Computed values

Within MACE-MPA-0 (machine-learned potential), tetragonal FePtSb₂Ti₂ in No. 122 (remark: without LO-TO splitting) is found to have a highest-frequency Γ mode without LO–TO splitting of 254 cm^-1. tetragonal ordered In₀.₇₅Al₀.₂₅As₀.₇₅P₀.₂₅ in No. 123 was studied in r2SCAN, where its density of states within about 0.4 eV of the Fermi energy equals 0.443 states/eV per atom. Within HSE06, F substituting for O (F_O) in hexagonal Mo₄O₃Zr₉ in No. 194 (1 in 6) is found to have a density of states within about 0.4 eV of the Fermi energy of 0.482 states/eV per atom. Neutral antisite S on the Se sublattice (S_Se) in orthorhombic Ga₂S₂Se₂Sr in No. 66 (42-atom cell, from the pure elements) was studied in r2SCAN, where its E_f equals -0.26 eV. Ba substituting for Y (Ba_Y) in cubic yttrium hexaboride in No. 221 (1 in 4) was studied in r2SCAN, where its lattice parameter a equals 4.131 angstrom, its average distance from the dopant site to its 24 nearest neighbors equals 3.042 angstrom and its per-atom volume change ΔV/V0 equals 3.070 %. A (100) slab of monoclinic Au₄Pd₃Sc₂ in No. 12 (8.6 Å film) was studied in r2SCAN, where its ⟨dNN⟩ equals 2.754 angstrom, its film thickness measured between the outermost atomic centers equals 7.068 angstrom and its smallest interatomic separation equals 2.684 angstrom. Cl substituting for S (Cl_S) (site 1 of 3) in monoclinic ordered ZnS₀.₅Se₀.₅ in No. 8 (1 in 9) was studied in r2SCAN, where its lattice parameter a equals 6.823 angstrom, its lattice constant b equals 3.940 angstrom, its c-axis length equals 19.42 angstrom, its average distance from the dopant site to its 4 nearest neighbors equals 2.582 angstrom and its per-atom volume change ΔV/V0 equals 2.283 %. monoclinic C₂OTi₃ in No. 12 was studied in HSE06, where its calculated band gap equals 0.00 eV. tetragonal Ir₄RuY₅ in No. 123 was studied in HSE06 (remark: doubtful: it includes the strain energy of another functional's geometry), where its ΔHf equals -0.83 eV per atom. Within r2SCAN, a (001) slab of monoclinic O₄WZn₂ in No. 15 (10.8 Å film) (remark: doubtful: the cells may differ in a second way, such as a distortion that only some of them made, so their differences needn't come from the stated change) is found to have an ionization potential of 5.24 eV. Within BEEF-vdW, rhombohedral Mo₃N₂ in No. 167 is found to have a density of states within about 0.2 eV of the Fermi energy of 0.591 states/eV per atom. Within HSE06, chalcopyrite As₂BeGe is found to have a cell volume per atom of 19.7 A^3/atom.